DFT results

According to GGA-PBEsol, Mg2Ti3Ag in P4/mmm (remark: doubtful: it relaxed to a cell whose proportions differ from the given one's by over 8%) has a calculated E_g of 0.0 eV.
At the revPBE0 level, Sc2In2Ga3N7 in R3m (on the lattice of Sc2In2Al3N7) shows a calculated E_g of 2.7 eV.
According to HSE12, MgAu2Sn in Pm has a calculated E_g of 0.0 eV.
At the GGA-PBEsol level, Hf2V3Pt in R-3m (-1.5% uniaxial strain along [0001]) shows a calculated E_g of 0.0 eV.